amorphous InGaZnO_x (In/Ga/Zn molar ratio 4/1/1), 12 Ga atoms, no defects, quench #7
functional: DFT (r2SCAN)
remark: not checked against measurements; a learned potential made the glass
mean initial-state Ga 1s binding-energy shift (of the 9 bonded to 4 O, relative to the mean of all): -0.05 eV
mean initial-state Ga 1s binding-energy shift (of the 3 bonded to 5 O, relative to the mean of all): 0.15 eV

a-GaZnO (Ga:Zn = 1:1), 36 Ga atoms, no defects, quench #5
functional: DFT (r2SCAN)
remark: not checked against measurements; a learned potential made the glass
mean initial-state Ga 1s binding-energy shift (of the 32 bonded to 4 O, relative to the mean of all): 0.00 eV
mean initial-state Ga 1s binding-energy shift (of the 4 bonded to 5 O, relative to the mean of all): 0.01 eV

amorphous In-Ga-Zn oxide (In:Ga:Zn = 5:1:6), 6 Ga atoms, defect-free, quenched sample 5
functional: DFT (r2SCAN)
remark: not checked against measurements; a learned potential made the glass
mean initial-state Ga 1s binding-energy shift (of the 5 bonded to 4 O, relative to the mean of all): 0.07 eV